Calculated properties

Compound	Symmetry	Functional	Calculated Eg [eV]
GeLaRu2Si	I4mm	HSE12s	0.00
SiTiZr	I4/mmm	HSE03	0.00